compound & symmetry & case & method & remark & result & lab value \\
\hline
Sc-Ta-Pt compound Sc$_2$TaPt$_3$ & #71 & - & r2SCAN & without LO-TO splitting & highest zone-center phonon 229 cm-1 & - \\
full-Heusler MnCo$_2$Al & - & (111) in-plane biaxial strain of +1.2% & PBEsol+DMFT & - & largest lasting moment of a d shell in the paramagnet 3.272 μB; largest instantaneous moment of a d shell 3.489 μB & - \\
zirconium chromium nitride (Zr$_2$CrN) & #164 & - & PBEsol & - & transverse speed of sound in a polycrystal 3.428 km/s; elastic Debye temperature 457.6 K & - \\
MgCdIn4O8 & F-43m & - & PBEsol & - & volume 13 Å³/atom & - \\
TeSe$_3$O$_8$ & #6 & - & SCAN+rVV10 & doubtful: the cell and its end members may not have kept one structure & energy of mixing from SeO2 and TeO2 in the Pmc21 structure 0.668 meV/atom & - \\
zirconium gallium silicide (ZrGaSi$_2$) & #139 & - & HSE06 & - & lowest optical phonon at the zone centre (negative if imaginary) 83.73 cm⁻¹ & - \\
AlFeB$_2$O$_6$ & #148 & - & HSE06 & not the ground state & magnetic moment 0.5 μB/atom & - \\
Sc-Ti compound ScTi$_7$ & #187 & - & r²SCAN-L & doubtful: it includes the strain energy of another functional's geometry & energy of mixing from Ti and Sc in the P63/mmc structure 27.82 meV/atom & - \\
manganese gallium nitride (Mn$_3$GaN) & #221 & - & PBEsol & - & spin polarisation near the Fermi level -29.05 %; largest spin moment on one atom 0.897 μB & ordered moment = 2.34 μB (cubic, for Mn, 4.2 K) \\
Hg$_2$Zn$_3$S$_2$Se$_3$ & #160 & - & WC & - & volume 24 Å³/atom & - \\
strontium iridium iron boride (SrIrFeB$_2$) & #119 & - & r2SCAN & - & density 7.684 g/cm³; mean distance to the nearest neighbour 2.299 Å; lattice constant a 3.800 Å; lattice constant c 10.69 Å; mean distance from the Fe site to its 4 nearest neighbours 2.053 Å & - \\
Mo-Sn compound MoSn$_2$ & #140 & - & PET-OMat-S (machine-learned potential) & - & bulk modulus 116 GPa & - \\
silver copper gallium oxide (AgCuGa$_2$O$_4$) & #187 & - & HSE06 & - & lowest optical phonon at the zone centre (negative if imaginary) 43.11 cm⁻¹ & - \\
BaCaPt2O6 & Amm2 & - & PBEsol & doubtful & mean electronic relative permittivity 8.119; long-wavelength refractive index (mean over directions) 2.849 & - \\
Ag-Zr compound AgZr$_3$ & #139 & at the lattice parameters of MgZr$_3$ & PBEsol & - & density of states within about 0.2 eV of the Fermi level 1.214 states/eV per atom; mean Fermi velocity 2.605 10⁵ m/s; Drude plasma energy (mean over directions) 3.547 eV; Drude plasma energy (in the basal plane) 3.544 eV; Drude plasma energy (along c) 3.554 eV; resistivity times mean free path, ρλ (mean over directions) 12.61 10⁻¹⁶ Ω m² & - \\
K$_2$NaRbAg$_2$Bi$_2$ & #6 & - & PET-OMat-S (machine-learned potential) & - & transverse speed of sound in a polycrystal 1.167 km/s; elastic Debye temperature 117.5 K & - \\